Au2Ga [P6_3/mmc, no. 194] was studied in SevenNet-l3i5 (machine-learned potential) (remark: doubtful: it relaxed to a cell whose proportions differ from the given one's by over 8%; without LO-TO splitting), where its highest phonon wavenumber at q = 0 (without LO–TO splitting) equals 169 cm-1.
Mg8Cu5AuGe2 [C2/m] was studied in r2SCAN, where its density of states N(E) averaged over approximately E_F ± 0.4 eV equals 0.267 states/eV per atom.
Within PBEsol+DMFT, MnSe [P63/mmc] (remark: not the ground state) is found to have a maximum dynamically screened moment of a d shell in the paramagnetic state of 4.007 Bohr magnetons and a maximum equal-time d-shell moment of 4.102 Bohr magnetons.
Within r²SCAN-L, La3NiAl3Ge2 [P-62m] is found to have a density of states N(E) averaged over approximately E_F ± 0.2 eV of 0.565 states/eV per atom.
Sc2Hf2CoIrCu2 [P-4m2, no. 115] ((100) biaxial strain, ε = +4.5%) was studied in r2SCAN, where its density of states N(E) averaged over approximately E_F ± 0.2 eV equals 0.696 states/eV per atom, its energy relative to the unstrained structure equals 40.11 meV atom⁻¹ and its mean in-plane normal stress in the tension-positive convention equals 8.107 GPa.
MnIrCoAl [P4_2/mmc, no. 131] was studied in PBEsol, where its volume per atom equals 12.4 A^3/atom.
Pb2GeO4 [I4/mmm, no. 139] was studied in BEEF-vdW, where its calculated minimum direct band gap equals 2.324 eV.
TiCuPd [P6/mmm, no. 191] was studied in PET-OMAD-S (machine-learned potential), where its volume per atom equals 14.1 A^3/atom.